Simulation summary

Calculations on a P–Fe defect pair (PN–FeGa) in hexagonal gallium nitride (charge +1, spin 2, about C3v symmetry, nucleus: Ga with 4 N at 1.94 to 1.96 Å, 3.24 Å from the atom with the most spin, mean of 6 alike) with DD-PBE0 on HSE06 geometries (remark: may be spin-contaminated; the isotropic part lacks core polarization) yield a gallium-69 contact hyperfine constant of 10.9 MHz and a b(⁶⁹Ga) (axial hf term, A∥ = a + 2b) of 1.55 MHz.
Calculations on C on O's site next to Zn on Ga's site in beta-Ga2O3 (C2/m) (charge 0, spin 1/2, on the Ga site with 4 O at a mean 1.84 Å and the O site with 3 Ga at a mean 1.87 Å, about C1 symmetry, nucleus: Ga with 3 O at 1.84 to 1.88 Å and 1 C at 1.99 Å, 1.99 Å from the atom with the most spin) with r2SCAN on HSE06 geometries (remark: the isotropic part lacks core polarization; in a test radical the isotropic part was over 25% off the all-electron value) yield a gallium-69 contact hyperfine constant of -29.0 MHz and a b(⁶⁹Ga) (axial hf term, A∥ = a + 2b) of 11.2 MHz.